Compound  Symmetry  System  Method  Density of states within about 0.4 eV of the Fermi energy [states/eV per atom]
Ta2Hf2CN3  P-6m2  Hf-site W (W_Hf), 1 in 8  DFT (PBE)  0.325